DFT results

When ZrHf₂SiSe₈ in Amm2, #38 (under an applied pressure of 1.5 GPa) is calculated with PBE+D3(BJ), the a-axis lattice constant is 5.209 Å, the lattice parameter b is 7.390 Å, the length of lattice vector c is 14.75 Å, the crystallographic density D_x is 6.481 g cm⁻³, the mean nearest-neighbour distance is 2.509 Å and the minimum distance from Hf to its nearest neighbors is 2.537 Å.
We ran DFT-LDA on PbCdS₂ in P4/mmm, #123 (under an applied pressure of 4 GPa) and found that its lowest optical phonon frequency at Γ (imaginary shown as negative) is 46.45 1/cm.
We ran rigid-ion Morse (force field) on MgGeO₃ in C2/m, #12 (+2% (001) biaxial strain, out-of-plane dimension fixed) and found that its elastic strain energy is 8.129 meV atom⁻¹ and its mean in-plane normal stress in the tension-positive convention is 5.606 GPa.
When NbVCSi in R3m, #160 is calculated with vdW-DF2 (remark: doubtful: it includes the strain energy of another functional's geometry), the formation energy is -0.21 eV per atom.
We ran DFT-LDA on GaCaLi in P-6m2, #187 ((0001) biaxial strain, ε = -2.4%) (remark: doubtful) and found that its D(E) averaged from about 0.2 eV below to about 0.2 eV above E_F is 0.948 states/eV per atom.
We ran GGA-PBEsol on La2Ag2ZnSn in Pc (on the lattice of La2Pd2ZnSn) and found that its D(E) averaged from about 0.4 eV below to about 0.4 eV above E_F is 0.715 states/eV per atom.
We ran MACE-MPA-0 (machine-learned potential) on GaMnNi₂ in I4/mmm, #139 (+1.5% strain applied along the [100] axis) and found that its V/N is 12.2 A^3/atom.
We ran r²SCAN on K₂Se₃ in Cmc2₁, #36 ((010) biaxial strain, ε = -3%) and found that its lowest optical phonon frequency at Γ (imaginary shown as negative) is 52.80 1/cm.